PBEsol ΔSCF on r2SCAN+rVV10 geometries gives a surface W atom (bonded to 10 W, and to Cl of the adsorbate; level with the adsorbate-free surface's top heavy atom; one of 9 alike) beside reacted WOCl4 (split into ClOW (on W) and 3 × Cl (on W)) on adsorbate-free W (110) facet (adsorbate coverage of 0.88 per nm²) (remark: its lab check passed, but had no case like this; other products may be lower) a W 4f7/2 core-level binding energy relative to E_F (calibrated against one experimental peak) of 31.23 eV and a binding energy offset of the tungsten 4f7/2 photoemission peak from the substrate's own peak of -0.16 eV.